Computed values

Q: What does r2SCAN+rVV10 give for 180° domain wall on (110) in ferroelectric orthorhombic Pca2_1 HfO2 with Si substituted for Hf at the wall (with the tetragonal pattern reversed and the polar layers in register, charge 0, defect at (0, 0, 0) of the non-polar parent's cell, one defect per 73 Å² of wall) (remark: not checked against measurements; the wall is held partway through a step, so it depends on the defects' spacing)?
A: The domain-wall binding energy of the defect (positive = bound) is 0.409 eV.